First-principles data

Formula	Space group	Case	Functional	Formation energy [eV atom⁻¹]	measured
Cd₁₅Zn₁₆HfSiTe₃₁	Cm, monoclinic	-	r2SCAN	-0.51	-
Cs₄Ca₃As₂S₂	Cccm, orthorhombic	-	HSE06+D3	-1.28	-
PbCu6MnW8O32	P1	-	r2SCAN+U	-1.81	-
Ni2Pt6Si8H	P1	no spin	r2SCAN	-0.53	-
LiLa₆Cu₅Bi₈ intermetallic	I-4, tetragonal	-	r2SCAN+rVV10	-0.80	-
Sr5GdYAl(BNO2)(BO3)5	P1	-	r2SCAN	-3.04	-
magnesium hafnium tantalum nitride (MgHfTaN₃)	R3m, rhombohedral	-	r2SCAN	-1.46	-
lithium thallium gallium oxide (Li₃TlGa₂O₆)	Pc, monoclinic	-	r2SCAN+rVV10	-1.92	-
calcium platinum titanium oxide (Ca₄Pt₃TiO₁₂)	R-3, rhombohedral	-	r2SCAN	-2.12	-
Nowotny–Juza LiZnAs	-	-	r2SCAN+rVV10	-0.61	-
lithium zinc selenide (Li₂ZnSe₂)	Pmm2, orthorhombic	-	r2SCAN+rVV10	-1.16	-
aluminum oxide (Al₂O₃)	C2/c, monoclinic	-	r2SCAN	-3.28	Al2O3 (α (corundum), R-3c): formation enthalpy -1669.8 kJ/mol (298 K)
Sc₂₃MoTeSe₂₃S₂₄	P1, triclinic	-	r2SCAN	-1.63	-
K₁₆N₁₅ClO₁₆F₃₂	Cm, monoclinic	-	r2SCANh	-1.41	-
Pd3Au3Zn2Al4	Immm	-	r2SCAN	-0.55	-
cesium molybdenum technetium oxide (CsMoTcO₇)	Pmn2₁, orthorhombic	-	r2SCAN+U+rVV10	-1.87	-
PtGeTe	P2₁3, cubic	-	r2SCAN+rVV10	-0.48	-
ZnFe₇Si₄O₁₆	Pc, monoclinic	-	r2SCAN+U	-2.21	-
Ba4SiTe2	I-42d	-	r2SCAN+rVV10	-1.39	-
beryllium hafnium nitride (BeHf₅N₃)	P3m1, trigonal	-	r2SCAN	-1.30	-
iron arsenide (FeAs₃)	P2₁/c, monoclinic	-	r2SCAN	-0.06	-
Li₂SiSe₃	Cmc2₁, orthorhombic	-	r2SCAN+rVV10	-0.98	-
strontium bismuth oxide (Sr₄Bi₂O)	P2₁/c, monoclinic	-	r2SCAN	-1.67	-
MnRh₃Ga₄ intermetallic	I4/mmm, tetragonal	-	r2SCAN	-0.53	-